Simulation summary

Within HISS, Y incorporated on the Hf sublattice in monoclinic hafnium dioxide (space group P2₁/c) (total magnetic moment 1 μB for q = 0 and 0 μB for q = -1) (remark: the same atoms are lower as another defect; the host also self-traps holes; from an extrapolated curve; such barriers missed their lab check, and real ones can be far lower) is found to have an Eb,p (classical, CC diagram, q = -1 before capture) of 0.02 eV and a hole capture barrier from Marcus theory (initial charge state -1) of 0.03 eV.